First-principles data

monoclinic HfO2(001) between Ti3AlC(001) electrodes, model's 2 Ti atoms bonded to three Al, one C and one O in the electrode in a stack
functional: PBEsol on r²SCAN geometries
remark: atoms' shifts narrowly missed their lab check; one small model of the interface; the stack's own moments are left out
mean initial-state Ti 2p binding energy shift relative to the electrode-interior average: 0.55 eV
minimum initial-state Ti 2p binding energy minus the mean value inside the electrode: 0.52 eV
maximum initial-state ΔEB(Ti 2p) relative to the mean EB inside the electrode: 0.57 eV